First-principles data

- IrOsTa₂ [I4/mmm]: r²SCAN ΔEf -0.44 eV atom⁻¹
- ClH₂P [Cmc2₁]: r²SCAN+D4 ΔEf -0.27 eV atom⁻¹